DFT results

## C12H8MnN2O4 (C2/c)
r2SCAN+rVV10 results
ΔEf: -0.36 eV atom⁻¹

## CoP3O9 (P212121)
r2SCAN+U results
ΔEf: -2.15 eV atom⁻¹

## Mn2CoSnC (C2/m)
DFT-r2SCAN results
ΔEf: 0.02 eV atom⁻¹

## ordered Ba0.5Ca0.5AuAs (P-3m1)
DFT-r2SCAN results
ΔEf: -1.04 eV atom⁻¹